surface reaction TaI5(a) → TaI4(a) + I(a) on the N termination of ε-TaN(10-11)
functional: harmonic transition-state theory on r2SCAN+rVV10//rev-vdW-DF2
remark: the same calculation in rev-vdW-DF2 missed its lab check on barriers; it probably has a faster way to split; no saddle, as the path falls straight to the products; a reactant or product has no intact minimum; further bonds break past the saddle
log10(k_rev/s⁻¹) at 300 °C, per site at unit coverages: -3.7

formation of iPr-amd* and SiI3* from SiI3N(C(CH3)(NCH(CH3)2))(CH(CH3)2)* on the NiSi2(111) surface terminated by Si atoms, iPr-amd: N,N'-diisopropylacetamidinate
functional: harmonic transition-state theory on r2SCAN+rVV10//rev-vdW-DF2
remark: the same calculation in rev-vdW-DF2 missed its lab check on barriers
log10(k_rev/s⁻¹) at 300 °C, per site at unit coverages: -19.4
log10 of the reactive sticking probability at 300 °C: -19.0

reaction Cu(CH3N(CH3)CH2CH(CH2)O)(dmap)* → Cu(dmap)* + CH3N(CH3)CH2CH(CH2)O* on Al-terminated θ-CuAl2(001), dmap: 1-dimethylamino-2-propoxide
functional: harmonic transition-state theory on RPBE//rev-vdW-DF2
remark: the surface itself rearranges; the barrier may be too low, as DFT didn't follow the whole path
log10(k_rev/s⁻¹) at 300 °C, per site at unit coverages: 0.3

surface reaction Zn(C2H5)2(ads) + MoO2F2(ads) → Zn(C2H5)2F(ads) + MoO2F(ads) on Mo(110)
functional: harmonic transition-state theory on optB88-vdW//rev-vdW-DF2
remark: the same calculation in rev-vdW-DF2 missed its lab check on barriers; a bond is so stretched that an adsorbate may be little more than its pieces; a lower path, on which other bonds change too, may exist; only an estimate, as no saddle converged
log10(k_rev/s⁻¹) at 300 °C, per site at unit coverages: 6.8

the reaction AlH2Cl* → AlHCl* + H* on Al/Ni-terminated NiAl(110)
functional: harmonic transition-state theory on rev-vdW-DF2
remark: this method missed its lab check on barriers
log10(k_rev/s⁻¹) at 300 °C, per site at unit coverages: 10.5
log10 of the reactive sticking probability at 300 °C: 0.0

surface reaction Al(C2H5)2(ads) + TaCl5(ads) → Al(C2H5)2Cl(ads) + TaCl4(ads) on Al-terminated Al3Ta(110)
functional: harmonic transition-state theory on rev-vdW-DF2
remark: this method missed its lab check on barriers; the program warned about an electronic state
log10(k_rev/s⁻¹) at 300 °C, per site at unit coverages: -0.5

reaction Al(C2H5)2* + TiCpCl3* → Al(C2H5)2Cl* + TiCpCl2* on Al-terminated γ-TiAl(110)
functional: harmonic transition-state theory on optB88-vdW//rev-vdW-DF2
remark: the same calculation in rev-vdW-DF2 missed its lab check on barriers; the program warned about an electronic state; only an estimate, as no saddle converged; a reactant or product has no intact minimum
log10(k_rev/s⁻¹) at 300 °C, per site at unit coverages: 0.4

C–C scission step star-C4* → CCC* + C* on the Si-terminated (10-12) facet of TaSi2, star-C4: three bare carbon atoms around a fourth
functional: harmonic transition-state theory on rev-vdW-DF2
remark: this method missed its lab check on barriers; the surface itself rearranges; a lower minimum than the products' lies just after the saddle
log10(k_rev/s⁻¹) at 300 °C, per site at unit coverages: 7.3